DFT results

a mean-field microkinetic model on r2SCAN+rVV10//rev-vdW-DF2 (worse than guessing on published processes) predicts that deposition of molybdenum on Mo(110) by thermal ALD cycles of MoO$_2$(CH3COCHCOCH3)2/Al(CH$_3$)$_3$ (doses: 10 Pa for 2 s then 100 Pa for 10 s, with 5 s purges, acac: acetylacetonate) (remark: this model missed its lab check; the model has no sink for the precursor's carbon, so any that stays limits growth; saturation is unsure, as dense layers rebuild the surface; no growth of Mo, with solid Al2O3 favoured; that may be false, as this functional puts deposition too far uphill; not yet steady) has a net growth per cycle of molybdenum at a deposition temperature of 300 °C of 0.00 atoms/nm².